DFT results

formula	space group	case	method	remark	result
α-TeO2	P41212	Au on Te's site, with the pure elements as reservoirs	rev-vdW-DF2 with HSE06 band edges	not checked against measurements	defect formation energy at mid-gap 3.24 eV; ground-state defect charge for E<sub>F</sub> − E<sub>V</sub> = E<sub>g</sub>/2 -1 e
ordered Mg<sub>0.5</sub>Zn<sub>0.5</sub>Se	P-4m2	chlorine on the selenium site, ordered alloy, chemical potentials referenced to the elemental phases	HSE06 hybrid DFT	not checked against measurements	defect formation energy at mid-gap -0.41 eV; ground-state defect charge for E<sub>F</sub> − E<sub>V</sub> = E<sub>g</sub>/2 1 e; E<sub>form</sub> at the VBM (q = +1) -1.88 eV
ordered Ga<sub>0.75</sub>Al<sub>0.25</sub>P	P-43m	silicon on the gallium site, ordered alloy, chemical potentials referenced to the elemental phases	rev-vdW-DF2 with HSE06 band edges	not checked against measurements	defect formation energy at mid-gap 0.73 eV; ground-state defect charge for E<sub>F</sub> − E<sub>V</sub> = E<sub>g</sub>/2 1 e
rock-salt PbSe	-	zirconium on the lead site, Δμ<sub>i</sub> = 0 for all elements, relative to the elemental phases	rev-vdW-DF2 with HSE06 band edges	not checked against measurements	defect formation energy at mid-gap -2.09 eV; ground-state defect charge for E<sub>F</sub> − E<sub>V</sub> = E<sub>g</sub>/2 2 e
CdI2-type HfS<sub>2</sub>	-	interstitial palladium, Δμ<sub>i</sub> = 0 for all elements, relative to the elemental phases	rev-vdW-DF2 with HSE06 band edges	a lower state may be missing; not checked against measurements	defect formation energy at mid-gap 0.09 eV; ground-state defect charge for E<sub>F</sub> − E<sub>V</sub> = E<sub>g</sub>/2 0.00 e
rhombohedral LaAlO<sub>3</sub>	R-3c	calcium on the aluminum site, Δμ<sub>i</sub> = 0 for all elements, relative to the elemental phases	rev-vdW-DF2 with HSE06 band edges	not checked against measurements	defect formation energy at mid-gap 3.53 eV; ground-state defect charge for E<sub>F</sub> − E<sub>V</sub> = E<sub>g</sub>/2 -1 e
ordered GeSe<sub>0.25</sub>S<sub>0.75</sub>	P-1	indium on the germanium site, ordered alloy, 2i site 3-fold coordinated by S, average bond length 2.44 Å, elemental reservoirs	r2SCAN+rVV10 with HSE06 band edges	not checked against measurements	defect formation energy at mid-gap -0.45 eV; ground-state defect charge for E<sub>F</sub> − E<sub>V</sub> = E<sub>g</sub>/2 -1 e
ordered Mg<sub>0.125</sub>Zn<sub>0.875</sub>Se	F-43m	lead on the zinc site, ordered alloy, Wyckoff 4b, NN: 4 Se, d<sub>avg</sub> = 2.47 Å, Δμ<sub>i</sub> = 0 vs. pure elements	r2SCAN with HSE06 band edges	not checked against measurements	defect formation energy at mid-gap 1.65 eV; ground-state defect charge for E<sub>F</sub> − E<sub>V</sub> = E<sub>g</sub>/2 0.00 e
rock-salt PbS	-	silicon on the sulfur site, Δμ<sub>i</sub> = 0 for all elements, relative to the elemental phases	r2SCAN+rVV10 with HSE06 band edges	not checked against measurements	defect formation energy at mid-gap 3.27 eV; ground-state defect charge for E<sub>F</sub> − E<sub>V</sub> = E<sub>g</sub>/2 -2 e
Aurivillius-phase SrBi<sub>2</sub>Ta<sub>2</sub>O<sub>9</sub>	Cmc2<sub>1</sub>	boron on the oxygen site, 8b site, 1 Ta neighbours, mean distance 1.89 Å, μ<sub>i</sub> = μ<sub>i</sub>(elemental phase)	HSE06 hybrid DFT	an unsure finite-size correction; a lower state may be missing; not checked against measurements	defect formation energy at mid-gap -2.77 eV; ground-state defect charge for E<sub>F</sub> − E<sub>V</sub> = E<sub>g</sub>/2 5 e; E<sub>form</sub> at the VBM (q = +5) -12.16 eV
ordered Ga<sub>0.875</sub>Al<sub>0.125</sub>As	F-43m	phosphorus on the aluminum site, ordered alloy, chemical potentials referenced to the elemental phases	rev-vdW-DF2 with HSE06 band edges	not checked against measurements	defect formation energy at mid-gap 2.67 eV; ground-state defect charge for E<sub>F</sub> − E<sub>V</sub> = E<sub>g</sub>/2 1 e
CuAu-ordered GaAlAs2	P-4m2	Br on As's site, an ordered alloy, with the pure elements as reservoirs	r2SCAN with HSE06 band edges	not checked against measurements	defect formation energy at mid-gap 1.33 eV; ground-state defect charge for E<sub>F</sub> − E<sub>V</sub> = E<sub>g</sub>/2 2 e
FeSi-type RuSi	P2<sub>1</sub>3	interstitial lithium, Δμ<sub>i</sub> = 0 for all elements, relative to the elemental phases	HSE06 hybrid DFT	an unsure finite-size correction; a lower state may be missing; not checked against measurements	defect formation energy at mid-gap 2.68 eV; ground-state defect charge for E<sub>F</sub> − E<sub>V</sub> = E<sub>g</sub>/2 1 e; E<sub>form</sub> at the VBM (q = +1) 2.31 eV; E<sub>form</sub> at the VBM (q = 0) 2.79 eV
ordered In<sub>0.5</sub>Al<sub>0.5</sub>P	P-4m2	chromium on the aluminum site, Δμ<sub>i</sub> = 0 for all elements, relative to the elemental phases	r2SCAN with HSE06 band edges	not checked against measurements	defect formation energy at mid-gap 1.74 eV; ground-state defect charge for E<sub>F</sub> − E<sub>V</sub> = E<sub>g</sub>/2 0.00 e
rhombohedral BaTiO<sub>3</sub>	-	beryllium on the barium site, Δμ<sub>i</sub> = 0 for all elements, relative to the elemental phases	HSE06 hybrid DFT	not checked against measurements	defect formation energy at mid-gap 3.21 eV; ground-state defect charge for E<sub>F</sub> − E<sub>V</sub> = E<sub>g</sub>/2 0.00 e; E<sub>form</sub> at the VBM (q = +2) 1.03 eV; E<sub>form</sub> at the VBM (q = 0) 3.21 eV
ordered Ga<sub>0.25</sub>Al<sub>0.75</sub>P	P-43m	cobalt on the aluminum site, ordered alloy, chemical potentials referenced to the elemental phases	HSE06 hybrid DFT	a hybrid suits this metal reservoir poorly; not checked against measurements	defect formation energy at mid-gap 1.28 eV; ground-state defect charge for E<sub>F</sub> − E<sub>V</sub> = E<sub>g</sub>/2 -1 e; E<sub>form</sub> at the VBM (q = +1) 1.99 eV; E<sub>form</sub> at the VBM (q = 0) 2.07 eV; E<sub>form</sub> at the VBM (q = -1) 2.44 eV
alpha-As<sub>2</sub>Se<sub>3</sub>	-	scandium on the arsenic site, 4e site, 3 × Se at avg. 2.42 Å, all Δμ = 0 vs. the pure elements	r2SCAN+rVV10 with HSE06 band edges	not checked against measurements	defect formation energy at mid-gap -3.30 eV; ground-state defect charge for E<sub>F</sub> − E<sub>V</sub> = E<sub>g</sub>/2 0.00 e
luzonite-type Ga<sub>0.75</sub>Al<sub>0.25</sub>As	-	nickel on the aluminum site, ordered alloy, chemical potentials referenced to the elemental phases	HSE06 hybrid DFT	a hybrid suits this metal reservoir poorly; not checked against measurements	defect formation energy at mid-gap 1.37 eV; ground-state defect charge for E<sub>F</sub> − E<sub>V</sub> = E<sub>g</sub>/2 -1 e; E<sub>form</sub> at the VBM (q = 0) 1.97 eV; E<sub>form</sub> at the VBM (q = -1) 2.21 eV; E<sub>form</sub> at the VBM (q = -2) 3.63 eV
ordered AlSb<sub>0.125</sub>As<sub>0.875</sub>	F-43m	strontium on the aluminum site, ordered-alloy host, Wyckoff position 16e, coordinated by 4 As atoms (mean bond length 2.48 Å), elemental reservoirs	HSE06 hybrid DFT	not checked against measurements	defect formation energy at mid-gap 0.88 eV; ground-state defect charge for E<sub>F</sub> − E<sub>V</sub> = E<sub>g</sub>/2 -1 e; E<sub>form</sub> at the VBM (q = 0) 1.36 eV; E<sub>form</sub> at the VBM (q = -1) 1.72 eV
zinc-blende InSb	F-43m	Br on Sb's site, with the pure elements as reservoirs	r2SCAN+rVV10 with HSE06 band edges	an unsure finite-size correction; not checked against measurements	defect formation energy at mid-gap -0.20 eV; ground-state defect charge for E<sub>F</sub> − E<sub>V</sub> = E<sub>g</sub>/2 2 e
AlSb	-	gold on the aluminum site, Δμ<sub>i</sub> = 0 for all elements, relative to the elemental phases	rev-vdW-DF2 with HSE06 band edges	not checked against measurements	defect formation energy at mid-gap 1.46 eV; ground-state defect charge for E<sub>F</sub> − E<sub>V</sub> = E<sub>g</sub>/2 -1 e
rhombohedral YOF	R-3m	As on O's site, with the pure elements as reservoirs	rev-vdW-DF2 with HSE06 band edges	not checked against measurements	defect formation energy at mid-gap 9.46 eV; ground-state defect charge for E<sub>F</sub> − E<sub>V</sub> = E<sub>g</sub>/2 -1 e
Al2SbAs	P-4m2	interstitial C, an ordered alloy, with the pure elements as reservoirs	HSE06 hybrid DFT	a lower state may be missing; not checked against measurements	defect formation energy at mid-gap 3.94 eV; ground-state defect charge for E<sub>F</sub> − E<sub>V</sub> = E<sub>g</sub>/2 0.00 e; E<sub>form</sub> at the VBM (q = +1) 3.77 eV; E<sub>form</sub> at the VBM (q = 0) 3.94 eV; E<sub>form</sub> at the VBM (q = -1) 4.89 eV
α-Bi<sub>2</sub>Te<sub>3</sub>	-	interstitial silver, Δμ<sub>i</sub> = 0 for all elements, relative to the elemental phases	r2SCAN+rVV10 with HSE06 band edges	a lower state may be missing; not checked against measurements	defect formation energy at mid-gap 0.31 eV; ground-state defect charge for E<sub>F</sub> − E<sub>V</sub> = E<sub>g</sub>/2 1 e